We ran r²SCAN on an O atom (bonded to 2 In and 1 Ga; 3.02 Å from the defect) at an O vacancy (charge 0; the missing O was bonded to 2 In and 1 Zn; nearest metals Zn at 1.7 Å, In at 1.8 Å, In at 2.3 Å, Ga at 3.2 Å and Ga at 3.2 Å) in amorphous InGaZnO4 (cooled at 270 K/ps) (remark: such values missed their lab check; a learned potential made the glass) and found that its nuclear quadrupole coupling constant C_Q of ¹⁷O is 5.02 MHz and its EFG tensor asymmetry is 0.35.